Computed values

According to r²SCAN+SOC, Ca3HfZr2Bi6 [C2/m] (remark: doubtful: it includes the strain energy of another functional's geometry) has an enthalpy of mixing ΔH_mix from the R-3m end members CaZrBi2 and CaHfBi2 of -0.185 meV/atom.